DFT results

formula & space group & theory & cell volume per atom [Å3/atom] \\
\hline
ZrNbFe2Ir2Ga2 & P-4m2 & PBEsol & 14.3 \\